{"formula": "MgInMoF6", "sg": "Imma", "xc": "r2SCAN+U", "total magnetic moment per atom [μB/atom]": 0.0}
{"formula": "AlSi4As", "sg": "P3m1, no. 156", "xc": "HSE06 with spin-orbit coupling where it matters, at 300 K", "conduction-band DOS effective mass from HSE06 [m0]": 1.46}
{"formula": "Sr14Ge11N6", "sg": "Pmn21, no. 31", "xc": "r2SCAN+rVV10", "E_form [eV per atom]": -0.8}
{"formula": "In3GaPa12N24", "sg": "Cm", "xc": "DFT-r2SCAN", "theoretical SOC-corrected band gap [eV]": 1.72}